Simulation summary

At the r2SCAN level, a Lu6Te2S(100) slab [P21/c, No. 14] shows a surface energy per unit area of 0.91 J/m^2.